bare TiN(100), ordered monolayer of the alkyne C8H6 (R-C≡CH → RCC* + ½ H2, R = phenyl)
functional: rev-vdW-DF2
remark: not checked against measurements; a small difference, which magnifies errors
grafting energy per additional molecule between grafting densities of 3.20 and 3.74 nm⁻² (negative = favourable): -0.5 eV
grafting energy per additional molecule between grafting densities of 3.74 and 4.48 nm⁻² (negative = favourable): -0.7 eV

hexagonal lanthanum oxide (P-3m1, #164), O-site F next to La-site Zr, charge -1, spin 1/2, on the O site with 6 La at a mean 2.73 Å, about C1 symmetry, nucleus: La with 7 O at 2.40 to 3.01 Å, 3.74 Å from the atom with the most spin
functional: HSE06
remark: the cell is far too small for this state; the isotropic part lacks core polarization
¹³⁹La isotropic hyperfine coupling constant: 16.6 MHz
¹³⁹La dipolar hyperfine term A_dip (A∥ = A_iso + 2A_dip): 8.58 MHz

clean Rh(111), ordered monolayer of the carboxylic acid C7H5F9O2 (R-COOH → RCOO* + ½ H2, R = 1H,1H,2H,2H-perfluorohexyl), molecules packed at 2.3 per nm², 1 to a cell
functional: rev-vdW-DF2
gauche defect count of the molecular tails: 0 per cell
mean number of surface anchoring bonds: 2 per molecule
avg. bond length, adsorbate O to substrate Rh: 2.08 Å

OsAl (Pm-3m), Ir migration by the vacancy mechanism, on Al's site, paired with a vacancy of Al, rich limits set by the pure elements or spontaneous vacancies, ignoring other compounds
functional: PBEsol on r2SCAN geometries
remark: the same calculation in r2SCAN missed its lab check; an upper bound; diffusion in real samples may be far faster
diffusion activation energy at the equilibrium vacancy concentration under Os-rich conditions: 5.80 eV
diffusion activation energy at the equilibrium vacancy concentration under Al-rich conditions: 6.51 eV

amorphous indium zinc oxide with an atomic In:Zn ratio of 2:1, 24 Zn atoms, quenched structure 7, no defects
functional: LAK on r2SCAN geometries
remark: such values missed their lab check; a learned potential made the glass
overall mean magnitude of the ⁶⁷Zn NMR quadrupolar coupling C_Q: 20.3 MHz
mean absolute ⁶⁷Zn quadrupolar coupling constant C_Q over the 15 sites coordinated by 4 O atoms: 22.3 MHz
mean absolute ⁶⁷Zn quadrupolar coupling constant C_Q over the 9 sites coordinated by 5 O atoms: 16.9 MHz

clean Si(100)-p(2×2) buckled-dimer surface after addition of 6.8 HF per nm², recoil ejection of F from the surface, kick along the outward normal to the F atom, which has 1 F-Si bond to the surface and is outermost, 1.18 nm² cell at 0 K, one trajectory after a recoil of 7.334 eV, the departing fragment being the kicked atoms with any ligands that hung on them, less any that have broken away
functional: r2SCAN molecular dynamics
Δz(t = 6.5 fs) of the outgoing fragment: 0.53 Å
Δz(t = 14.32 fs) of the outgoing fragment: 1.06 Å
Δz(t = 23.31 fs) of the outgoing fragment: 1.52 Å
Δz(t = 39.81 fs) of the outgoing fragment: 2.03 Å

adsorbate-free GaP(110), etch step (*P)2(*PCl)GaCl → the surface without it + GaCl(g) (GaCl leaving; once the site has reacted with 1 Cl2), simulation cell with a 1.25 nm² cross-section parallel to the surface
functional: rev-vdW-DF2//r2SCAN+rVV10
remark: not checked against measurements; it's only for a move to another site
reaction energy with the products still adsorbed: 1.42 eV

CuAl2 (I4/mcm), free-standing 1.12 nm thick (101) film, 18 atomic layers, both faces Al-terminated and cut 0.34 Å above the next Cu layer, with 4.3 H atoms/nm² adsorbed in an ordered layer on the top face
functional: RPBE on rescaled r2SCAN geometries
remark: this method missed its lab check on elements' work functions
average work function of the top and bottom surfaces: 4.34 eV

tetragonal (P42/nmc) Hf0.5Zr0.5O2 with Gd on 12.5% of the cation sites and F on 6.25% of the anion sites, stress-free, one quasi-random Hf14Zr14Gd4O60F4 cell
functional: LDA
remark: the same calculation in r2SCAN+rVV10 missed its lab check
relative energy with respect to the ferroelectric Pca2_1 phase: 13.3 meV per formula unit

COH* → CO* + H* on Hf/N-terminated HfN(100)
functional: rev-vdW-DF2
remark: not checked against measurements
ΔE_r (each adsorbed species calculated separately): -1.41 eV

amorphous multicomponent oxide with In, Ga and Zn cations in a mole ratio of 1:4:1, O atom (bonded to 2 In and 1 Ga; to 2 In and 2 Ga without the defect; 2.75 Å from the defect) at an O vacancy holding two H (charge 0; as two H on metals; the missing O was bonded to 3 Ga; nearest metals Ga at 2.1 Å, Ga at 2.3 Å, Ga at 2.9 Å, Zn at 3.0 Å and Ga at 3.2 Å)
functional: HSE06 on r2SCAN geometries
remark: such values missed their lab check; a learned potential made the glass; includes a lasting rearrangement of the glass
oxygen-17 quadrupolar coupling C_Q: 5.26 MHz

bare MgO (100) substrate, Si atom (in a molecule with no bond to the surface; bonded to N and 3 C; one of 2 alike) of intact adsorbed SiMe3(NHSiMe3), surface coverage 0.71 nm⁻²
functional: HSE06 ΔSCF on r2SCAN+rVV10 geometries
remark: its lab check passed, but had no case like this
E_B(Si 2p3/2) (adsorbate-free surface E_vac = 0, calibrated to one experimental line): 105.42 eV

alpha-alumina (R-3c, #167), W interstitial defect, spin-polarized, total moment 1 μB at charge state +5 and 0 μB at charge state +4
functional: DD-r2SCAN
remark: one charge is never the lowest (negative U); the same atoms are lower as another defect; it has rearranged away from the named sites; a lower electronic state was found; an unsure charge correction; such values missed their lab check
vertical emission energy for radiative electron capture at charge state +5: 4.62 eV
E_abs for electron photoemission to the conduction band from q = +4 (vertical): 8.38 eV
vertical luminescence energy for valence-band hole capture, initial defect charge +4: 1.77 eV
vertical photoionization energy for hole emission from charge state +5: 5.53 eV

encounter complex of the gas-phase protolysis Mo(N(CH3)2)4 + HCOOH → Mo(N(CH3)2)3(HCOO) + HN(CH3)2, total electron spin 0
functional: PW6B95-D3(BJ)//ωB97X-D3(BJ)
remark: not checked against measurements
relative enthalpy at 298 K (vs. separated reactants): -35.5 kJ/mol

cluster of 3 Mg atoms on the bare AlN(10-10) surface, prior to any reaction with the substrate
functional: rev-vdW-DF2
remark: the same calculation in r2SCAN+rVV10 missed its lab check
energy of the heaped or upright form relative to the flat-lying form: 0.19 eV

F-adsorbed Pd(111) (θ = 30.5 F/nm², initially adsorbate-free surface), reaction F(g) → F(surface), simulation cell with a 0.79 nm² cross-section parallel to the surface
functional: r2SCAN+rVV10
remark: this method missed its lab check; a rebuilt layer, which a real surface needn't reach; its electronic state is in doubt; r2SCAN+rVV10's magnetism here may be an artefact
mean reaction energy between zero coverage and this coverage: -2.99 eV

fluorinated monoclinic HfO2(-111), with 18.3 F per nm², surface Hf atom (bonded to 4 F and O, and to N of the adsorbate; 0.1 Å above the adsorbate-free surface's top heavy atom) beside intact adsorbed Hf(NEtMe)4, coverage 0.76 per nm²
functional: r2SCAN ΔSCF on r2SCAN+rVV10 geometries
remark: its lab check passed, but had no case like this; the surface is metastable, as it has a lower form; its calibration, in a metal, may not carry over; a bond of the surface opens; less sure, as electrons probably drifted into a level that the hole pulls down; less sure for a transition metal in a compound
E_B(Hf 4f7/2) (adsorbate-free surface E_vac = 0, calibrated to one experimental line): 24.15 eV

rutile TiO2 (P42/mnm), W on Ti's site, charge 0, spin 1, about Cs symmetry, nucleus: W with 6 O at 1.87 to 1.99 Å, part of the defect, 3.61 Å from the atom with the most spin
functional: HSE06
remark: transition-metal guests' couplings missed their lab check; much of the isotropic part may be the PAW potential's error; the PAW potential made test molecules' isotropic parts too large; the orbital term is left out, and may be large; the isotropic part lacks core polarization; in a test radical the isotropic part was over 25% off the all-electron value
isotropic hyperfine parameter a for ¹⁸³W: -47.8 MHz

amorphous gallium zinc oxide with an atomic Ga:Zn ratio of 2:1, Ga atom (bonded to 4 O; 3.28 Å from the defect) at interstitial H (charge -1; as H on metal; nearest metals Zn at 1.7 Å, Zn at 1.7 Å, Ga at 2.5 Å, Ga at 3.1 Å and Ga at 3.3 Å)
functional: r2SCAN
remark: such values missed their lab check; a learned potential made the glass; usually not the lowest form at this charge; includes a lasting rearrangement of the glass
⁷¹Ga quadrupole coupling constant (C_Q): 5.4 MHz
EFG asymmetry parameter η: 0.87

cristobalite-like germanium diselenide (I-42d, #122), Ge-site Bi
functional: r2SCAN+rVV10 with HSE06 band edges
remark: spin-orbit coupling matters here, and is left out; a charge may not be stable; this method missed its lab check
(+/0) CTL above the VBM: 0.64 eV
(+/0) CTL below the CBM: 1.74 eV
(0/-) CTL above the VBM: 0.85 eV
(0/-) CTL below the CBM: 1.52 eV

initially bare monoclinic WO3(001), after replacing 1.8 O per nm² by 2 F each, removal of one surface atom as WO2F2(g), 1.08 nm² cell
functional: rev-vdW-DF2//r2SCAN+rVV10
remark: not checked against measurements; an upper bound
E_removal (easiest site found, any ligands from the surface): 3.24 eV

bare RuAl (110) substrate, surface Ru atom (bonded to H, 6 Al and 4 Ru, and to C and Pt of the adsorbate; 0.3 Å above the adsorbate-free surface's top heavy atom) beside intact adsorbed Pt(MeCp)Me3, surface coverage 1.00 nm⁻²
functional: r2SCAN+rVV10
remark: partly dissociated, with a bond stretched by over 18%; at best metastable, as a reacted form is lower
Ru–Pt bond length to the adsorbate: 2.86 Å

GaF3(01-12) slab at its fivefold-coordinated site, ligand transfer F* + HBr → Br* + HF, which hands Br to a top Ga atom (originally bonded to 5 F), simulation cell with a 2.01 nm² cross-section parallel to the surface
functional: ωB97M-V//r2SCAN+rVV10
remark: not checked against measurements
reaction energy from the separated reactants to the separated products: -0.26 eV
ΔE from separated reactants to adsorbed products, prior to desorption: -1.55 eV
desorption energy of the volatile product: 1.29 eV

Pca2₁ ZrO2 with 6.25% Sc on cation sites and 3.12% H on anion sites, stress-free, single Zr30Sc2O62H2 special quasirandom structure, lowest-barrier path found without constraints for polarization reversal in 32 formula units
functional: r2SCAN
remark: not checked against measurements; its saddle is one of uniform reversal
polarization switching barrier: 39.5 meV per formula unit

β-Si3N4(0001) with surface densities of 6.0 nm⁻² for NH2 and 6.0 nm⁻² for NH, band of the Si-N stretch of NH2 bonded to Hf and Si (4 modes per cell) at the reacting site before the step N-H* + N-HfCl3* → (N)2HfCl2* + HCl (earlier: HfCl4 binds at N-H and loses Cl as HCl), cell covering 1.5 square nanometres
functional: PBEsol
average length of the bonds undergoing the stretching vibration: 1.764 Å

zirconium nitride (ZrN) (Fm-3m, #225), biaxial tension, ε_xx = ε_yy, σ_zz = 0, z ⊥ (111)
functional: r2SCAN
remark: past the first instability in r2SCAN
perpendicular strain ε_⊥ at an in-plane biaxial strain of 20%: -34.6 %

zinc blende gallium arsenide (F-43m, #216), Ga-site Zr, spin-polarized, total moment 0 μB at charge state +1 and 1 μB at charge state 0
functional: r2SCAN
remark: such values missed their lab check
luminescence band width at 0 K for capture of a hole by the defect with charge 0: 0.10 eV

monolayer MoS2, after adsorbing 5.7 H per nm², 1.40 nm² cell
functional: r2SCAN+rVV10
remark: a rebuilt layer, which a real surface needn't reach; from a provisional projection; its electronic state is in doubt
bond-averaged H-S ICOHP for added H atoms with S coordination number 1: -6.92 eV
mean BO(H–S) by ICOBI, added H bonded to 1 S: 0.88

Ni2Al3 intermetallic (P-3m1, #164), Mn diffusion by exchange with a vacancy, substitutional on the Ni site, paired with V_Ni
functional: RPBE on r2SCAN geometries
remark: not checked against measurements; the whole cell distorts, so it may depend on the cell's size; activation energies built on it missed their lab check
migration energy in the (001) plane: 2.27 eV
upper limit on the migration energy for diffusion in all three dimensions: 2.47 eV
highest saddle-point energy for solute jumps, relative to the most stable solute–vacancy pair: 1.59 eV

reaction Ni(Me-amd)2(g) → Ni(s) + 2 C2H4(g) + 4 HCN(g) + 3 H2(g), Me-amd: N,N'-dimethylacetamidinate
functional: optB88-vdW//rev-vdW-DF2
remark: this method missed its lab check, putting depositions too far uphill
electronic energy change of the reaction, ΔE: 6.81 eV
reaction free energy at 200 °C with each gas at 1 bar: 0.23 eV
reaction free energy at 300 °C with each gas at 1 bar: -0.91 eV
reaction free energy at 400 °C with each gas at 1 bar: -2.06 eV

Si3Ge in the P-4m2 structure with 6.25% substitution of Ge by S (7.5×10²⁰ cm⁻³), ordered alloy phase, periodic dopants in the neutral charge state, undoped r2SCAN lattice vectors, spin-orbit effects omitted
functional: HSE06 on r2SCAN geometries
remark: not checked against measurements; its carriers are neither clearly free nor bound
height of the conduction valley at 0.33 of the Γ-to-Z distance above the conduction band minimum in the pristine host: 0.179 eV

amorphous gallium zinc oxide with an atomic Ga:Zn ratio of 1:1, O atom (bonded to 3 Ga at 1.88 to 1.90 Å), quenched structure 3, no defects
functional: LAK on r2SCAN geometries
remark: such values missed their lab check; a learned potential made the glass
oxygen-17 quadrupolar coupling C_Q: 4.91 MHz